Calculated properties

BBrMg2N2 (C2/c, #15), (001) surface plane
functional: r2SCAN meta-GGA
surface energy γ: 0.58 J m-2

B2Ru3Y (P6/mmm, #191), (10-11) surface plane
functional: DFT (PBEsol)
surface energy γ: 2.57 J m-2

PdSb2 (Pa-3), (111) surface
functional: r2SCAN meta-GGA
surface energy γ: 0.85 J m-2

Cl4Nb (C2/m, #12), (20-3) surface plane
functional: r²SCAN+rVV10
surface energy γ: 0.14 J m-2

BeK2Se2 (Ibam, #72), (011) surface plane
functional: r2SCAN meta-GGA
surface energy γ: 0.28 J m-2

MgO4PtZn (Imma, #74), (110) surface plane
functional: r2SCAN meta-GGA
surface energy γ: 1.68 J m-2

ScPtBi (F-43m), (110) surface
functional: r2SCAN meta-GGA
surface energy γ: 1.13 J m-2

Ta3SiN4 (Pm-3m), (210) surface
functional: r2SCAN meta-GGA
remark: perhaps lowered by a distortion
surface energy γ: 0.33 J m-2

Fe5Ir (Cmmm, #65), (112) surface plane
functional: r2SCAN meta-GGA
surface energy γ: 2.71 J m-2

Al3N4Sc (Cm, #8), (10-1) surface plane
functional: r2SCAN meta-GGA
surface energy γ: 1.94 J m-2

CPt2Y6 (P21/c, #14), (10-4) surface plane
functional: r2SCAN meta-GGA
surface energy γ: 1.07 J m-2

Cu2MgSnTe4 (I-4), (102) surface
functional: r²SCAN+rVV10
remark: may be polar
surface energy γ: 0.53 J m-2

MgFe6Ge6 (P6/mmm), (10-11) surface
functional: r2SCAN meta-GGA
surface energy γ: 1.37 J m-2

AlCuNi (Cmcm, #63), (131) surface plane, no spin
functional: r2SCAN meta-GGA
surface energy γ: 1.79 J m-2

Ga4P3Sb (Amm2, #38), (124) surface plane
functional: r²SCAN+rVV10
surface energy γ: 0.82 J m-2

BaGe2In2 (P-3m1, #164), (11-21) surface plane
functional: DFT (PBEsol)
surface energy γ: 0.60 J m-2

MnFe14Al (Cmmm), (021) surface
functional: r2SCAN meta-GGA
surface energy γ: 2.31 J m-2

wurtzite-derived N2SiZn, (210) surface plane
functional: r²SCAN+rVV10
remark: may be polar
surface energy γ: 2.56 J m-2

monoclinic Nb12O29, (20-1) surface plane
functional: r2SCAN meta-GGA
surface energy γ: 0.79 J m-2

AgCd3Cl8 (C2/m, #12), (31-1) surface plane
functional: r²SCAN+rVV10
surface energy γ: 0.24 J m-2

Ge3Te2Se (P-3m1), (10-12) surface
functional: r²SCAN+rVV10
surface energy γ: 0.33 J m-2

PbSc2Te4 (C2/m, #12), (20-1) surface plane
functional: r²SCAN+rVV10
surface energy γ: 0.36 J m-2

ZrPd2 (Immm), (110) surface
functional: r²SCAN+rVV10
surface energy γ: 1.80 J m-2

Au3Bi4La3 (I-43d, #220), (211) surface plane
functional: r2SCAN meta-GGA
surface energy γ: 0.83 J m-2